Computed values

## the reaction Ta(CH3)2(NH2)Cl2* → Ta(CH3)(NH2)Cl2* + CH3* on N-terminated ε-TaN(10-11)
harmonic transition-state theory on rev-vdW-DF2 results
remark: this method missed its lab check on barriers
log10 of the forward rate constant in s⁻¹ (200 °C): 9.4
log10 of the forward rate constant in s⁻¹ (300 °C): 10.1
log10 of the forward rate constant in s⁻¹ (400 °C): 10.6
log10 of the backward rate constant in s⁻¹ (300 °C, per site at unit coverages): -0.1